First-principles data

At the rev-vdW-DF2 level, an ordered monolayer of the carboxylic acid C7H6O2 (R-COOH → RCOO* + ½ H2, R = phenyl) on pristine (110) facet of Ta (5.21 molecules/nm², 2 per cell) (remark: this kind of calculation missed its lab check; such tilts were far too large; a carboxylate has bent over, and binds through its carbon too) shows an average angle between the molecular tails and the surface normal of 15.5 degrees. According to r²SCAN+rVV10, a surface Hf atom (bonded to 5 O, and to C of the adsorbate; 1.6 Å below the adsorbate-free surface's top heavy atom) beside intact adsorbed C2H2 on hydroxylated (-111) face of monoclinic-phase HfO₂ bearing 2.3 terminal and 2.3 bridging OH groups per square nanometer (at a coverage of 0.76/nm²) (remark: a bond of the surface opens) has a shortest Hf–O bond length of 2.07 Å, a Hf-O bond length (max) of 2.13 Å and a length of the Hf-C bond to the adsorbed species of 2.27 Å. According to HSE06, a Se atom occupying a N lattice site in 2H-aluminum nitride (spin magnetic moments of 0 and 1 μB in charge states +1 and 0, respectively) (remark: such values missed their lab check) has a Franck–Condon shift dFC in charge state +1, from the geometry of charge state 0 of 1.36 eV, a Huang–Rhys S of the final charge state +1 after a vertical transition at the geometry of charge state 0 of 26, a 1D effective phonon energy ħΩ, charge +1, +1/0 CCD of 48 meV, a 1D effective phonon energy ħΩ, charge 0, +1/0 CCD of 49 meV and an emission linewidth at 0 K for hole capture by the 0 charge state of 0.66 eV. At the DD-RSH-CAM level, an Ag atom occupying a Mg lattice site in MgZn₇Se₈ (space group #216) (alloy with ordered site occupancies) shows an Ag–Se nearest-neighbour bond length for charge +1 of 2.53 Å, an Ag displacement from the ideal lattice site, charge state +1 of 0.04 Å, an Ag–Se nearest-neighbour bond length for charge 0 of 2.56 Å, an Ag displacement from the ideal lattice site, charge state 0 of 0.03 Å, an Ag–Se nearest-neighbour bond length for charge -1 of 2.57 Å and an Ag displacement from the ideal lattice site, charge state -1 of 0.02 Å. According to r2SCAN, C on Ga's site with added H near the interface of Al2O3 on cation-terminated In0.5Ga0.5As(001) (2.9 Å into In₀.₅Ga₀.₅As from interface 1 (cation-terminated top (001) face of In₀.₅Ga₀.₅As, in contact with Al₂O₃)) (remark: one site in one model; shallow levels aren't counted; includes a wider rearrangement of the stack; the defect moves or rebonds away from this site) has a stable charge state across the In₀.₅Ga₀.₅As band gap of 0.00 e. At the r²SCAN+rVV10//rev-vdW-DF2 level, the reaction ScCp2Cl* → ScCp2* + Cl* on Al/Sc-terminated Al3Sc(111) precovered with 6.9 CH3 per nm² (2.03 nm² cell) (remark: the same calculation in rev-vdW-DF2 missed its lab check on clean surfaces' barriers) shows an Ea from the adsorbed reactant of 1.16 eV and a saddle-point energy with respect to the gaseous reactant of 0.32 eV. According to HSE06, a defect pair of an Al atom occupying an Y lattice site and an Al atom occupying an Y lattice site in cubic yttrium oxide (space group #206) (charge -1, spin 1/2, on the Y site with 6 O at a mean 2.28 Å and the Y site with 6 O at a mean 2.28 Å, about C1 symmetry, nucleus: Y with 6 O at 2.27 to 2.35 Å, 3.8 Å from the atom with the most spin) has a N↑ − N↓ in the atom's Voronoi cell of 0.093 electrons, a local s-channel spin population (PAW-sphere projection) of 0.005 electrons, a Np↑ − Np↓ in the atom's PAW sphere of 0.010 electrons, a d-orbital spin population in the atom's PAW sphere of 0.046 electrons and a f-projected spin magnetization within the atom's PAW sphere of 0.002 electrons. According to r²SCAN-D4/SMD//B3LYP-D4, neutral Si–Ge bond hydrolysis in Si(OH)₂F–GeH₃ (SiGe cluster model) in water (associative route in pure H₂O, 3 explicit waters in addition to the reactants) (remark: this method missed its lab check; the change with temperature is unreliable; ωB97M-V's barriers for Ge and SiGe are far above those from measured etch rates) has a log10 of the Eyring rate constant per bond (s⁻¹) in pure water at 80 °C of 2.5 and a log10 of the Eyring rate constant per bond (s⁻¹) in pure water at 160 °C of 2.8. According to HSE06-D3(BJ) on r²SCAN+rVV10 geometries, a bilayer of GaSe-type GaInS2 (S-Ga-In-S from the bottom) midway between AbbA BccB and AbbA CaaC stacking (atomic planes listed from the bottom, A/B/C for anions and a/b/c for cations) (remark: not checked against measurements; sensitive to the layer spacing, which this method didn't relax) has a relative energy with respect to AbbA BccB stacking of 23.86 meV per unit cell. At the PBEsol level, interstitial H at the prismatic ⟨a⟩ edge dislocation in Zr (space group P63/mmc) (Burgers vector 1/3⟨11-20⟩, line along [0001], glide plane (1-100), one defect per 10.2 Å of line) shows a shortest interatomic distance to H in the bulk crystal of 2.00 Å and a Löwdin charge of H in the bulk of -0.14 e. At the CCSD(T)//ωB97X-D3(BJ) level, the gas-phase dissociative ionization e⁻ + AlMe2(StBu) → AlMe(StBu) + CH3⁺ + 2 e⁻ (remark: not checked against measurements) shows a 0 K thermochemical limit for the reaction of 13.30 eV. At the DD-PBE0 on HSE06 geometries level, a defect pair of a F atom occupying a C lattice site and a vanadium atom occupying a Si lattice site in 4H-silicon carbide (space group #186) (4H polytype, charge +1, spin 3/2, on the hexagonal site of C and the quasi-cubic site of Si, about C1 symmetry, nucleus: Si with 3 C at 1.85 to 1.87 Å, 3.16 Å from the atom with the most spin) (remark: this charge is never the stable one; a state with opposed spins is lower; the ground state is unsure) shows a N↑ − N↓ in the atom's Voronoi cell of 0.410 electrons.